Calculated properties

At the TASK level, V2SSe3 [Pmn21] (+3% biaxial strain in the (001) plane) shows a magnetic moment per atom of 0.37 μB/atom.
According to sX-LDA, CaSc₂FeS₆ [R-3] has a magnetic moment per atom of 0.60 μB/atom.
According to hybrid DFT (HSE06), Co2NiGa [P4/mmm] has a magnetic moment per atom of 1.04 μB/atom.
At the r2SCAN+rVV10 level, MnGeSe₄ [C2/m] (antiferromagnetic order between adjacent (001) planes) shows a magnetic moment per atom of 0.00 μB/atom.
At the DFT (PBEsol) level, MoFe₄Au [F-43m] (+2% biaxial (001) strain at constant perpendicular cell length) (remark: doubtful) shows a magnetic moment per atom of 1.10 μB/atom.
According to DFT (r2SCAN), CsV₂S₂O [P4/mmm] has a magnetic moment per atom of 0.00 μB/atom.
According to DFT (PBEsol), Gd₂CoAl₄Si₂ [I4/mmm] (strained +1.5% in shear between [110] and [001]) has a magnetic moment per atom of 1.58 μB/atom.
At the DFT (PBEsol) level, Bi2RuFeO6 [C2/m] shows a magnetic moment per atom of 0.45 μB/atom.
According to optPBE-vdW, Nb₄W₂CoNi [R-3m] (ε_biax = +1% in the (0001) plane) has a magnetic moment per atom of 0.11 μB/atom.
According to HISS, FePt₂Co [Pmmm] (remark: doubtful: the cell isn't fully relaxed) has a magnetic moment per atom of 1.63 μB/atom.
At the PBEsol+U level, CsTlMnCl₄Br₂ [I-4m2] shows a magnetic moment per atom of 0.33 μB/atom.
According to DFT (PBEsol), Na3Mn2BiO6 [C2/m] (at 10 GPa) has a magnetic moment per atom of 0.00 μB/atom.
At the DFT (r2SCAN) level, Fe₄Ir [I4/m] (ε_biax = +2.4% in the (100) plane) shows a magnetic moment per atom of 2.37 μB/atom.
According to DFT (PBEsol), anhydrous copper nitroprusside (FeCuC₅N₆O) (+1.6% biaxial (110) strain at constant perpendicular cell length) has a magnetic moment per atom of 0.07 μB/atom.
According to mBEEF, Fe3Co2Ni7 [C2] (-1% biaxial strain in the (001) plane) has a magnetic moment per atom of 1.45 μB/atom.
According to LDA+U, Y₂ZnMnO₆ [C2/m] (in the ferromagnetic phase) has a magnetic moment per atom of 0.30 μB/atom.